{"compound": "α-quartz SiO2(0001) with 9.7 geminal silanols per nm²", "system": "etch step (*O)2SiF2 + CF4(g) → (*O)SiF3 + *OCF3 (CF4 breaking the Si-O back bond), 1.44 nm² cell", "method": "r2SCAN+rVV10", "remark": "charges from the smooth valence density", "transition-state Bader charge summed over all atoms of the incoming gas [e]": -0.10, "total Bader charge of the gas-derived atoms in the adsorbed product state [e]": -0.31}
{"compound": "(0001) face of beta-Si3N4 carrying 6.0 NH2 and 6.0 NH groups per square nanometer", "system": "etch step (*N)2(*NH)Si(SH) + HF(g) → (*N)2SiF(SH) + *NH2 (HF breaking the Si-N back bond (to *NH)), A_cell = 1.50 nm²", "method": "r2SCAN+rVV10", "remark": "charges from the smooth valence density", "total Bader charge of the gas-derived atoms in the adsorbed product state [e]": -0.35}